Simulation summary

θ-Al2O3 (C2/m), (001) surface, 16.4 Å film by PBEsol → electron affinity 3.78 eV [experiment: Al2O3 (amorphous): electron affinity = 3 eV]
YAlN2 (R3m), (11-20) surface, 6.8 Å film by PBE → electron affinity 2.13 eV
(11-20)-oriented Mg2CdZnO4 surface (P3m1, no. 156), 5.0 Å film by PBE+D3 → electron affinity 3.82 eV
NaSbSeTe (Pmn21), sheet, 1 layer by PBE+D3(BJ) → electron affinity 4.21 eV
rock-salt PbSe (Fm-3m), (110) surface, 13.2 Å film by r²SCAN+rVV10 → electron affinity 3.61 eV [experiment: PbSe (Fm-3m): electron affinity = 4.2 eV]
(11-20)-oriented Y2ScInN4 surface (R-3m, no. 166), 8.3 Å film by HSEsol → electron affinity 2.34 eV
Al3In2GaTe2Se4, sheet by PBE (remark: doubtful) → electron affinity 3.85 eV
InP, (110) film, about 8 Å thick, with As for the outermost P by PBEsol → electron affinity 3.85 eV